Computed values

layered hexagonal AlN, (10-10) face, 5.7 Å slab
functional: revPBE+D3
remark: doubtful: it includes the strain energy of another functional's geometry
surface energy γ: 2.45 J/m^2

ordered Mg0.5Zn0.5O (space group #12), (010) face, 6.0 Å slab
functional: r2SCAN+D3(BJ)
EA: 3.51 eV

Nb2MoN3 (space group P-6m2), neutral N vacancy (next to 3 Mo and 3 Nb), 24-atom cell
functional: DFT (PBEsol)
average outward breathing displacement of the defect's nearest neighbours: 0.002 Å
maximum host-atom displacement Δr_max: 0.079 Å

SnSi3Ge4 (space group Pmm2), neutral Si vacancy (site 2 of 2), 32-atom cell, from the pure elements
functional: optB88-vdW
formation energy E_f: 2.09 eV